Simulation summary

crystal, space group, functional, atomic volume [Å³/atom]
N1 Ta1 Y1, "Cmcm, orthorhombic", r2SCAN, 16.2
IrVO3, Pm, r2SCAN+U, 10.7
Mo7 Nb1 Si16, "P4/mmm, tetragonal", r2SCAN, 13.5
dizirconium carbide, "P3̄m1, trigonal", r2SCAN, 17.4